Computed values

[DFT-HSE06] Be3MgKF9 [R3]: computed Eg^dir = 9.53 eV
[DFT-PBE] K2B3H11 [Cm]: computed Eg^dir = 6.07 eV
[PBE0] AlLuF6 [Fm-3m]: computed Eg^dir = 10.25 eV, density ρ = 4.28 g/cm^3, E_hull (compound itself excluded from the hull) = -13 meV atom⁻¹
[DFT-r2SCAN] LiSiBO4 [R3]: computed Eg^dir = 7.10 eV